With DFT-HSE06, we obtain for an O vacancy with added H near the interface of Al2O3 on InAs(001) terminated by In (0.4 Å into the amorphous Al2O3 from interface 1, the upper cation-terminated (001) face of InAs against Al2O3) (remark: one site in one model; one charge is only metastable; this method missed its lab check) a transition level above valence band of InAs (0/-1) of 1.04 eV.